Simulation summary

Y3Sc4N7 in Cm, -2% biaxial strain in the (001) plane by r²SCAN => atomic volume 12.5 Å³/atom
Pb3SnI8 in P3m1, trigonal by optB88-vdW => CBM effective mass 0.38 mₑ
β-quartz SiO2 by PW91 => calculated Eg 5.79 eV [expt.: SiO2 (α-quartz, P3121): band gap = 8.9 eV]
Pb5C3Ge2 in P3m1, trigonal by optB88-vdW => calculated Eg 0.00 eV
ZrSnO4 in C2, monoclinic by GGA-PBEsol => calculated smallest direct gap 2.701 eV
Pb4MnS2Te3 in C2/m, +1% biaxial strain in the (001) plane by GGA-PBEsol => atomic volume 28.7 Å³/atom
CuIn4GaS8 in F-43m, cubic, (111)-plane biaxial strain: +2% by GGA-PBE => density of states within about 0.4 eV of the Fermi energy 0.098 states/eV per atom, strain energy 6.481 meV/atom, ⟨σ∥⟩ (tension positive) 2.480 GPa
CaZnCo2Al8 in Cmmm, orthorhombic by MACE-MPA-0 (machine-learned potential) (remark: without LO-TO splitting) => highest Γ-point phonon frequency 447 cm-1
Cd2SSe in Pmn2_1, orthorhombic by HSE06@PBE => calculated Eg 1.45 eV
MoTiS3Te in P3m1, trigonal by PBE+D3(BJ) => net magnetization 0.05 μ_B/atom
WMo3Te8 in Imm2 by rVV10 => cell length a 3.599 Å, lattice parameter b 28.47 Å, lattice parameter c 6.233 Å, mass density 7.762 g/cm^3, average nearest-neighbor distance 2.765 Å, smallest first-neighbour distance of tungsten 2.765 Å
Pb3S2Te in Cmcm, orthorhombic by DFT-LDA => E − E(I4/mmm ordering) -4.865 meV/atom